Q: What does LAK give for L12 MgAg3 [Pm-3m] (remark: not checked against measurements)?
A: The SF, summed over both spins is 35.5 Å⁻², the vF (Fermi-surface average) is 14.3 ×10⁵ m/s and the density of states at the Fermi level is 0.275 states/(eV atom).

Q: What does LAK give for hcp Ca [P6_3/mmc] (remark: not checked against measurements)?
A: The SF, summed over both spins is 19.5 Å⁻², the vF (Fermi-surface average) is 5.38 ×10⁵ m/s and the density of states at the Fermi level is 1.17 states/(eV atom).

Q: What does RPBE give for Pd5AgP [P4/mmm] (remark: not checked against measurements)?
A: The SF, summed over both spins is 22.8 Å⁻², the vF (Fermi-surface average) is 5.88 ×10⁵ m/s and the density of states at the Fermi level is 0.432 states/(eV atom).

Task: estimate the PBEsol result for CsCl-type LiPb (remark: not checked against measurements; the lattice has imaginary phonons at 295 K in one or more functionals).
Answer: SF, summed over both spins 36.8 Å⁻², vF (Fermi-surface average) 14.8 ×10⁵ m/s and density of states at the Fermi level 0.340 states/(eV atom)

Task: estimate the HSE06 result for Au2TiAl [Fm-3m] (remark: not checked against measurements; the lattice has imaginary phonons at 295 K in one or more functionals; this method has a lower state, which isn't used).
Answer: SF, summed over both spins 22.7 Å⁻², vF (Fermi-surface average) 7.26 ×10⁵ m/s and density of states at the Fermi level 0.335 states/(eV atom)

Task: estimate the LAK result for WAlB [Cmcm] (remark: not checked against measurements).
Answer: SF, summed over both spins 13.1 Å⁻², vF (Fermi-surface average) 5.81 ×10⁵ m/s and density of states at the Fermi level 0.178 states/(eV atom)

Task: estimate the PBEsol result for L12 Al3Lu [Pm-3m] (remark: not checked against measurements).
Answer: SF, summed over both spins 24.3 Å⁻², vF (Fermi-surface average) 9.58 ×10⁵ m/s and density of states at the Fermi level 0.324 states/(eV atom)

Q: What does RPBE give for LuPt2Si2 [I4/mmm] (remark: not checked against measurements; the lattice has imaginary phonons at 295 K in one or more functionals)?
A: The SF, summed over both spins is 26.9 Å⁻², the vF (Fermi-surface average) is 5.89 ×10⁵ m/s and the density of states at the Fermi level is 0.577 states/(eV atom).

Q: What does RPBE give for tr6-CaSi2 (remark: not checked against measurements)?
A: The SF, summed over both spins is 6.73 Å⁻², the vF (Fermi-surface average) is 6.22 ×10⁵ m/s and the density of states at the Fermi level is 0.162 states/(eV atom).

Task: estimate the RPBE result for AlB2-type NbB2 [P6/mmm] (remark: not checked against measurements).
Answer: SF, summed over both spins 49.9 Å⁻², vF (Fermi-surface average) 8.61 ×10⁵ m/s and density of states at the Fermi level 0.356 states/(eV atom)

Q: What does TASK give for Pd5ZnP [P4/mmm] (remark: not checked against measurements)?
A: The SF, summed over both spins is 19.9 Å⁻², the vF (Fermi-surface average) is 7.38 ×10⁵ m/s and the density of states at the Fermi level is 0.260 states/(eV atom).

Task: estimate the r2SCAN + SOC result for 9R Li (remark: not checked against measurements).
Answer: SF, summed over both spins 31.2 Å⁻², vF (Fermi-surface average) 9.16 ×10⁵ m/s and density of states at the Fermi level 0.472 states/(eV atom)

Q: What does RPBE give for Al4Ca [I4/mmm] (remark: not checked against measurements)?
A: The SF, summed over both spins is 16.5 Å⁻², the vF (Fermi-surface average) is 8.24 ×10⁵ m/s and the density of states at the Fermi level is 0.310 states/(eV atom).

Q: What does r²SCAN give for Ta3B2 [P4/mbm] (remark: not checked against measurements)?
A: The SF, summed over both spins is 20.2 Å⁻², the vF (Fermi-surface average) is 7.00 ×10⁵ m/s and the density of states at the Fermi level is 0.243 states/(eV atom).

Task: estimate the RPBE result for Mg2Ni3Si Laves phase (remark: not checked against measurements).
Answer: SF, summed over both spins 17.8 Å⁻², vF (Fermi-surface average) 4.27 ×10⁵ m/s and density of states at the Fermi level 0.427 states/(eV atom)

Q: What does HSE06 give for fluorite-type PtGa2 [Fm-3m] (remark: not checked against measurements)?
A: The SF, summed over both spins is 37.7 Å⁻², the vF (Fermi-surface average) is 13.4 ×10⁵ m/s and the density of states at the Fermi level is 0.316 states/(eV atom).

Q: What does r²SCAN give for Nb [Im-3m] (remark: not checked against measurements)?
A: The SF, summed over both spins is 77.2 Å⁻², the vF (Fermi-surface average) is 6.95 ×10⁵ m/s and the density of states at the Fermi level is 1.40 states/(eV atom).

Q: What does r²SCAN give for LiCu2Ge [Fm-3m] (remark: not checked against measurements)?
A: The SF, summed over both spins is 32.7 Å⁻², the vF (Fermi-surface average) is 11.4 ×10⁵ m/s and the density of states at the Fermi level is 0.225 states/(eV atom).

Q: What does HSE06 give for Ta2Si [I4/mcm] (remark: not checked against measurements)?
A: The SF, summed over both spins is 18.5 Å⁻², the vF (Fermi-surface average) is 5.43 ×10⁵ m/s and the density of states at the Fermi level is 0.382 states/(eV atom).

Task: estimate the r2SCAN + SOC result for CsCl-type NiAl (remark: not checked against measurements).
Answer: SF, summed over both spins 42.0 Å⁻², vF (Fermi-surface average) 7.88 ×10⁵ m/s and density of states at the Fermi level 0.397 states/(eV atom)

Task: estimate the HSE06 result for YPd [Cmcm] (remark: not checked against measurements).
Answer: SF, summed over both spins 24.2 Å⁻², vF (Fermi-surface average) 6.64 ×10⁵ m/s and density of states at the Fermi level 0.548 states/(eV atom)

Task: estimate the LAK result for AuAl [P2_1/m] (remark: not checked against measurements).
Answer: SF, summed over both spins 22.4 Å⁻², vF (Fermi-surface average) 11.9 ×10⁵ m/s and density of states at the Fermi level 0.212 states/(eV atom)

Task: estimate the RPBE result for Cu3Au-type TiIr3 (remark: not checked against measurements).
Answer: SF, summed over both spins 38.4 Å⁻², vF (Fermi-surface average) 5.50 ×10⁵ m/s and density of states at the Fermi level 0.793 states/(eV atom)

Q: What does RPBE give for D8m W5Si3 (remark: not checked against measurements)?
A: The SF, summed over both spins is 19.4 Å⁻², the vF (Fermi-surface average) is 3.90 ×10⁵ m/s and the density of states at the Fermi level is 0.514 states/(eV atom).